First-principles data

DFT-PBEsol run on C15 ytterbium dialuminide, Cd substitutional on Al, 1 out of 16 finished: near-Fermi-level density of states (DOS, window half-width ≈ 0.4 eV) = 3.158 states/eV per atom
r2SCAN+D3(BJ)-ATM run on Ba3SrTa2O9 in P-3m1, H substituting for O (6-fold site), 1 in 27 finished: energy of substitution = 5.74 eV
DFT (r2SCAN) run on CdCl6CsTl in P312, neutral Kr in an interstitial position, 27-atom supercell, referenced to the pure elements finished: defect formation energy = 0.37 eV
PET-OMat-S (machine-learned potential) run on Au4Fe (101) surface in I4/mmm, 8.4 Å thick film finished: surface energy γ = 0.99 J/m²
DFT (r2SCAN) run on Al7Ni5Pt2 in P2/m finished: a = 6.521 Å, lattice constant b = 2.952 Å, length of lattice vector c = 9.183 Å, D_calc = 8.274 g/cm3, mean nearest-neighbor separation = 2.495 Å, conventional-cell β = 97.81 deg
DFT (LDA) run on Ca2Mg3Ag in P63/mmc, (10-10) surface, 15.8 Å film finished: calculated energy band gap = 0.00 eV
DFT-PBEsol run on AuC2Nb4Zn in P-6m2, neutral C on the Zn site, 32-atom simulation cell finished: near-Fermi-level density of states (DOS, window half-width ≈ 0.4 eV) = 0.453 states/eV per atom
hybrid DFT (HSE06) run on Bi2SSe2 in Pnma finished: average volume per atom = 28.1 A^3/atom
AM05 run on cubic indium germanate, Rh substitutional on In, 1 out of 8 finished: M_tot per cell = 2 μB, largest single-site spin moment (m_max) = 1.094 μB
HISS run on EuPtGe in P213, (001) surface, 9.7 Å film finished: near-Fermi-level density of states (DOS, window half-width ≈ 0.2 eV) = 0.323 states/eV per atom, spin polarization P close to the Fermi level = 15.43 %, largest single-site spin moment (m_max) = 6.981 μB
HSEsol run on Zr5Zn in P4/mmm, (110) surface, 8.9 Å film finished: near-Fermi-level density of states (DOS, window half-width ≈ 0.2 eV) = 1.222 states/eV per atom
hybrid DFT (HSE06) run on ordered Cd0.5Hg0.5S (100) surface in P-4m2, 18.6 Å thick film finished: calculated direct gap Eg,dir = 1.506 eV
hybrid DFT (HSE06) run on Ag3PtZn4 (110) surface in P4/mmm, 10.2 Å thick film finished: E_vac − EF = 4.52 eV
DFT (r2SCAN) run on AlAs4Ga5P2 in P3m1, neutral Ga vacancy (site 2 of 5), 36-atom simulation cell finished: average outward breathing displacement of the defect's nearest neighbours = -0.119 Å, maximum displacement of a host atom from its unrelaxed position = 0.295 Å
DFT-PBEsol run on MgTiCu4 in P4/mmm finished: near-Fermi-level density of states (DOS, window half-width ≈ 0.4 eV) = 0.564 states/eV per atom, spin polarization P close to the Fermi level = 7.42 %, largest single-site spin moment (m_max) = 0.272 μB
DFT (r2SCAN) run on InNi8Sn2 (001) surface in Immm, 5.5 Å thick film finished: near-Fermi-level density of states (DOS, window half-width ≈ 0.2 eV) = 0.964 states/eV per atom